Calculated properties

crystal & space group & case & method & remark & result & measured \\
\hline
(010) TiVCo$_{2}$Si$_{2}$ surface & P2$_{1}$/m & slab thickness = 7.2 Å & PBE & - & DOS near E$_{F}$ (about ±0.2 eV) 1.075 states/eV per atom & - \\
TaNb$_{2}$C$_{3}$ & Immm & - & PBE & - & lattice parameter along the a axis 3.169 Å; unit-cell edge length b 4.480 Å; unit-cell edge length c 9.511 Å & - \\
Ti$_{2}$CN & Pmm2 & neutral N monovacancy (V$_{N}$), 32-site supercell & PBE & doubtful: the average over energy may be far from the value at the Fermi level itself, and can even change the other way & DOS near E$_{F}$ (about ±0.4 eV) 0.667 states/eV per atom & - \\
(100) TiGeSb surface & P4/nmm & slab thickness = 5.5 Å & PBE & doubtful: it includes the strain energy of another functional's geometry & surface energy per unit area 1.27 J m-2 & - \\
Y$_{4}$Bi$_{3}$Sb & Pm$\bar{3}$m & - & r²SCAN & - & lattice parameter along the a axis 6.293 Å & - \\
In$_{3}$GaSe$_{4}$ & Pm & 2D sheet, 2-layer slab & PBE+D3(BJ) & - & cleaving energy 0.31 J m-2 & - \\
CaPd$_{2}$Ge$_{2}$ & I4/mmm & Ga incorporated on the Ge sublattice (Ga$_{Ge}$), dopant: Ga, 10% & PBE & - & DOS near E$_{F}$ (about ±0.4 eV) 0.506 states/eV per atom & - \\
Ca$_{6}$As$_{2}$I$_{2}$ClBr$_{3}$ & P$\bar{4}$m2 & - & PBEsol & - & V/N 29.8 Å3/atom & - \\
Cd3SeS2 & Imm2 & (100) surface, 8.4 Å film & HSE06@PBE & - & calculated minimum direct energy gap 2.420 eV & - \\
Fe$_{2}$Co$_{4}$Ni & C2/m & - & PBEsol & - & V/N 10.7 Å3/atom & - \\
Ta3Ti & Cmmm & (010) surface, 9.3 Å film & PBE & - & surface energy per unit area 2.21 J m-2 & - \\
AuCuSn$_{2}$ & P$\bar{3}$m1 & - & PET-MAD-S 1.6 (machine-learned potential) & - & Hill-averaged shear modulus G$_{H}$ 27.65 GPa; Hill-averaged Young's modulus 74.62 GPa; C$_{11}$ 111.6 GPa; C$_{12}$ 72.05 GPa; C$_{13}$ 56.00 GPa; C$_{33}$ 154.6 GPa & - \\
(001) Th2S3-type Ti$_{2}$O$_{3}$ surface & - & slab thickness = 8.1 Å & PBE & - & WF 3.40 eV & Ti2O3 (R-3c): work function 3.9 eV (single crystal, (10-12) face, UHV cleaved) \\
TaRu$_{2}$Al & P4/mmm & Ir incorporated on the Ru sublattice (Ir$_{Ru}$), sublattice concentration 1/16 & PBEsol & - & lattice parameter along the a axis 3.083 Å; unit-cell edge length c 6.044 Å; average distance from the impurity site to the 14 nearest atoms 2.836 Å; relative variation of the volume per atom 0.058 % & - \\
spinel Zr$_{3}$N$_{4}$ & - & - & PBEsol & doubtful & enthalpy of formation -1.66 eV/atom & - \\
IrRh$_{2}$Al$_{3}$ & C2/m & Sn incorporated on the Al sublattice (Sn$_{Al}$) (next to 2 Ir and 6 Rh), sublattice concentration 1/12 & TPSS & doubtful: it includes the strain energy of another functional's geometry & ΔE$_{sub}$ 2.25 eV & - \\